WC run on Ba3ZrTi2O9 (P4/mmm) finished: electron band mass = 0.62 m0
HSE03 run on Mn2NCl (P3m1), magnetic moments reversed on every other (11-20) plane finished: max. atomic spin moment m_s = 4.016 μB